Computed values

## AlGe2As (I-42d)
r2SCAN+rVV10 results
shear modulus μ: 43 GPa
Young modulus: 106 GPa

## hexagonal RbYTe2 (P63/mmc, no. 194)
r2SCAN+rVV10 results
shear modulus μ: 19 GPa
Young modulus: 47 GPa

## MgHfO3 (R-3)
r2SCAN+rVV10 results
shear modulus μ: 84 GPa
Young modulus: 214 GPa

## orthorhombic C4N6 (Cmce, no. 64)
DFT-r2SCAN results
shear modulus μ: 4 GPa
Young modulus: 9 GPa

## rhombohedral InSb3Se6 (R3m, no. 160)
r2SCAN+rVV10 results
shear modulus μ: 17 GPa
Young modulus: 45 GPa

## monoclinic rhodium diarsenide (P21/c, no. 14)
DFT-r2SCAN results
shear modulus μ: 92 GPa
Young modulus: 228 GPa

## Nb3Cr3N (Fd-3m)
DFT-r2SCAN results
shear modulus μ: 119 GPa
Young modulus: 301 GPa

## cubic Cd4Al6O12Te (I-43m, no. 217)
DFT-r2SCAN results
shear modulus μ: 34 GPa
Young modulus: 92 GPa